First-principles data

We ran r²SCAN on NaCo3Ru4O12 (Im-3) and found that its shear elastic modulus is 85 GPa and its E-modulus is 227 GPa.
When Dy3Mn2Si3 (Cmcm) is calculated with r²SCAN, the shear elastic modulus is 67 GPa and the E-modulus is 161 GPa.
We ran r²SCAN on orthorhombic SrZrNSF (No. 59) and found that its shear elastic modulus is 54 GPa and its E-modulus is 135 GPa.
We ran r²SCAN on orthorhombic CoRhGe (No. 63) and found that its shear elastic modulus is 51 GPa and its E-modulus is 142 GPa.
When orthorhombic antimony arsenide (SbAs) (No. 62) is calculated with r2SCAN+rVV10, the shear elastic modulus is 19 GPa and the E-modulus is 47 GPa.
We ran r2SCAN+U on monoclinic BaV10O17 (No. 15) and found that its shear elastic modulus is 90 GPa and its E-modulus is 230 GPa.
When cubic Hf3Tc4Zn (No. 229) is calculated with r²SCAN, the shear elastic modulus is 82 GPa and the E-modulus is 216 GPa.
We ran r²SCAN on tetragonal WMn3Al4Si4 (No. 123) and found that its shear elastic modulus is 138 GPa and its E-modulus is 324 GPa.
We ran r²SCAN on hexagonal Ca2VMoN4 (No. 194) and found that its shear elastic modulus is 151 GPa and its E-modulus is 369 GPa.
We ran r²SCAN on NaLiHgO2 (P4/nmm) and found that its shear elastic modulus is 9 GPa and its E-modulus is 25 GPa.
We ran r²SCAN on hexagonal ScZrMn3Ga (No. 186) and found that its shear elastic modulus is 71 GPa and its E-modulus is 167 GPa.
When hexagonal AlGeSe (No. 186) is calculated with r2SCAN+rVV10, the shear elastic modulus is 23 GPa and the E-modulus is 57 GPa.
When tetragonal Co10Ni2Pd4N3 (No. 139) is calculated with r²SCAN, the shear elastic modulus is 94 GPa and the E-modulus is 246 GPa.
When quadruple perovskite SmCu3Fe4O12 is calculated with r2SCAN+U, the shear elastic modulus is 104 GPa and the E-modulus is 268 GPa.
We ran r²SCAN on cubic Sc4MgMn (No. 216) and found that its shear elastic modulus is 22 GPa and its E-modulus is 57 GPa.
We ran r²SCAN on orthorhombic Hf6CrMn3Ga2N2 (No. 74) and found that its shear elastic modulus is 108 GPa and its E-modulus is 258 GPa.
When FeCo3BeB (C2) is calculated with r²SCAN, the shear elastic modulus is 135 GPa and the E-modulus is 336 GPa.
When tetragonal NbRh4Si2 (No. 136) is calculated with r²SCAN, the shear elastic modulus is 61 GPa and the E-modulus is 169 GPa.
When cubic MoMn (No. 221) is calculated with r²SCAN, the shear elastic modulus is 44 GPa and the E-modulus is 121 GPa.
When orthorhombic Li2BON (No. 59) is calculated with r²SCAN, the shear elastic modulus is 55 GPa and the E-modulus is 137 GPa.
When monoclinic NaMnMoO4F (No. 15) is calculated with r2SCAN+U, the shear elastic modulus is 32 GPa and the E-modulus is 81 GPa.
When rhombohedral CuMn3CrO8 (No. 160) is calculated with r2SCAN+U, the shear elastic modulus is 70 GPa and the E-modulus is 181 GPa.
When tetragonal TaVO5 (No. 85) is calculated with r²SCAN, the shear elastic modulus is 56 GPa and the E-modulus is 125 GPa.
When FeTaO4 (P2/c) is calculated with r2SCAN+U+rVV10, the shear elastic modulus is 51 GPa and the E-modulus is 127 GPa.
When hexagonal V3Se4 (No. 176) is calculated with r²SCAN, the shear elastic modulus is 37 GPa and the E-modulus is 88 GPa.
We ran r²SCAN on ScTi3Pd12 (Im-3m) and found that its shear elastic modulus is 92.2 GPa and its E-modulus is 238 GPa.
When orthorhombic Mn2Pt (No. 71) is calculated with r²SCAN, the shear elastic modulus is 75 GPa and the E-modulus is 192 GPa.
When In3As5O12 (I-43m) is calculated with r2SCAN+rVV10, the shear elastic modulus is 42 GPa and the E-modulus is 109 GPa.
Experimentally, Si3N4 (hexagonal) has a Young's modulus of 310 GPa. Experimentally, Si3N4 (phase not stated) has a shear modulus of 121 GPa (ceramic, 298 K, extrapolated to zero porosity). When Si3N4 (Pnma) is calculated with r²SCAN, the shear elastic modulus is 174 GPa and the E-modulus is 432 GPa.
We ran r²SCAN on trigonal V6Mo13N20 (No. 147) and found that its shear elastic modulus is 249.5 GPa and its E-modulus is 605 GPa.
We ran r²SCAN on orthorhombic Y2PtAs2 (No. 72) and found that its shear elastic modulus is 40 GPa and its E-modulus is 106 GPa.
We ran r²SCAN on Fe5Co3 (P4/mbm) and found that its shear elastic modulus is 116 GPa and its E-modulus is 294 GPa.